Computed values

With transition-state theory on optB88-vdW//r²SCAN+rVV10, we obtain for the reaction O-H* + MoCl5 → O-MoCl4* + HCl at a full inhibitor layer of CF3COOH (bound by CF3COOH + OH* → C2O2F3* + H2O; 3.4 per nm²), less one molecule per cell, on amorphous SiO$_{2}$ with 4.1 OH/nm² (supercell area 1.45 nm², p$_{gas}$ = 10 Pa) (remark: not checked against measurements; one patch of a glass that a learned potential made; the slab has a lower form; with estimated vibrations) a log10 of the net rate per site in s⁻¹, ignoring competing reactions (250 °C) of -2.5, a log10 of the net rate per site in s⁻¹, ignoring competing reactions (400 °C) of -2.2 and a log10 of the net rate per site in s⁻¹, ignoring competing reactions (550 °C) of -1.9.